Computed values

r2SCAN gives cubic LaMgCuIn (space group F$\bar{4}$3m, No. 216) a lightness (L*) of 80, a color coordinate a* of 3, a CIELAB b* of 3 and a CIELAB chroma C* of 4.